At the harmonic transition-state theory on r²SCAN+rVV10//rev-vdW-DF2 level, the reaction Ru(chd)(CO)3* → Ru(chd)(CO)2* + CO* on Ru(10-15) precovered with 5.9 CO per nm² (1.69 nm² cell, chd: 1,3-cyclohexadiene) (remark: the same calculation in rev-vdW-DF2 missed its lab check on clean surfaces' barriers; may be too fast, as any rise to the separated fragments isn't counted) shows a log10 of the forward rate constant in s⁻¹ (200 °C) of 11.8, a log10 of the forward rate constant in s⁻¹ (300 °C) of 12.0 and a log10 of the forward rate constant in s⁻¹ (400 °C) of 12.2.
At the harmonic transition-state theory on optB88-vdW//rev-vdW-DF2 level, the surface reaction HCOOH_ads → HCOO_ads + H_ads on Ir(111) with 7.8 × 10¹⁴ cm⁻² of preadsorbed CO (in-plane cell area 1.03 nm²) (remark: the same calculation in rev-vdW-DF2 missed its lab check on clean surfaces' barriers; the layer rearranges into a higher form than its reference, and a lower one may exist) shows a log10 of the forward rate constant in s⁻¹ (200 °C) of 9.5, a log10 of the forward rate constant in s⁻¹ (300 °C) of 10.1, a log10 of the forward rate constant in s⁻¹ (400 °C) of 10.5 and a log10 of the backward rate constant in s⁻¹ (300 °C, per site at unit coverages) of 5.8.
At the harmonic transition-state theory on RPBE//rev-vdW-DF2 level, the reaction Co(iPr-dad)2* → Co(CH3CH(CH3)NCHCNCH(CH3)CH3)(iPr-dad)* + H* on Si-terminated CoSi2(111) precovered with 6.1 Co per nm² (1.49 nm² cell, iPr-dad: 1,4-diisopropyl-1,4-diazabutadiene) (remark: may be too fast, as any rise to the separated fragments isn't counted; the reactant is unbound in this method, so this means little) shows a log10 of the forward rate constant in s⁻¹ (200 °C) of 11.5, a log10 of the forward rate constant in s⁻¹ (300 °C) of 11.8 and a log10 of the forward rate constant in s⁻¹ (400 °C) of 12.1.
At the harmonic transition-state theory on r²SCAN+rVV10//rev-vdW-DF2 level, the reaction CH3OH* → CH2OH* + H* on Mo(321) precovered with 3.0 (CH3)3CN per nm² (1.67 nm² cell) (remark: the same calculation in rev-vdW-DF2 missed its lab check on clean surfaces' barriers; the layer has a lower arrangement that the search missed; the layer rearranges into a higher form than its reference, and a lower one may exist; the search may have missed a lower arrangement of the layer) shows a log10 of the forward rate constant in s⁻¹ (200 °C) of 4.6, a log10 of the forward rate constant in s⁻¹ (300 °C) of 6.0, a log10 of the forward rate constant in s⁻¹ (400 °C) of 7.0 and a log10 of the backward rate constant in s⁻¹ (300 °C, per site at unit coverages) of -3.0.
At the harmonic transition-state theory on r²SCAN+rVV10//rev-vdW-DF2 level, the reaction WOF4* → WOF3* + F* on Si-terminated tetragonal WSi2(112) precovered with 5.6 I per nm² (1.24 nm² cell) (remark: the same calculation in rev-vdW-DF2 missed its lab check on clean surfaces' barriers; the surface itself rearranges; the layer has a lower arrangement that the search missed; the layer rearranges into a higher form than its reference, and a lower one may exist; may include a further rebuilding of the surface; may be too fast, as any rise to the separated fragments isn't counted) shows a log10 of the forward rate constant in s⁻¹ (200 °C) of 1.0, a log10 of the forward rate constant in s⁻¹ (300 °C) of 2.9 and a log10 of the forward rate constant in s⁻¹ (400 °C) of 4.3.
At the harmonic transition-state theory on optB88-vdW//rev-vdW-DF2 level, the reaction Al(N(CH3)2)2(dmap)* → Al(N(CH3)2)2* + dmap* on Al-terminated NiAl(100) (dmap: 1-dimethylamino-2-propoxide) (remark: the same calculation in rev-vdW-DF2 missed its lab check on barriers) shows a log10 of the forward rate constant in s⁻¹ (200 °C) of 8.8, a log10 of the forward rate constant in s⁻¹ (300 °C) of 9.5, a log10 of the forward rate constant in s⁻¹ (400 °C) of 10.1, a log10 of the backward rate constant in s⁻¹ (300 °C, per site at unit coverages) of 7.9 and a log10 of the reaction probability per collision from the gas (300 °C) of 0.0.
At the harmonic transition-state theory on RPBE//rev-vdW-DF2 level, the reaction NiCl2* + Si(CH3)3* → NiCl* + SiCl(CH3)3* on Ni(111) (remark: only an estimate, as no saddle converged) shows a log10 of the forward rate constant in s⁻¹ (200 °C, per site at unit coverages) of -6.1, a log10 of the forward rate constant in s⁻¹ (300 °C, per site at unit coverages) of -3.0, a log10 of the forward rate constant in s⁻¹ (400 °C, per site at unit coverages) of -0.8 and a log10 of the backward rate constant in s⁻¹ (300 °C, per site at unit coverages) of -0.5.
At the harmonic transition-state theory on optB88-vdW//rev-vdW-DF2 level, the bond-breaking step RhF₆* → RhF₅* + F* on hydrogen-precovered rhodium (111), 9.9 H nm⁻² (in-plane cell area 1.01 nm²) (remark: the same calculation in rev-vdW-DF2 missed its lab check on clean surfaces' barriers; may be too fast, as any rise to the separated fragments isn't counted) shows a log10 of the forward rate constant in s⁻¹ (200 °C) of 6.1, a log10 of the forward rate constant in s⁻¹ (300 °C) of 7.3 and a log10 of the forward rate constant in s⁻¹ (400 °C) of 8.2.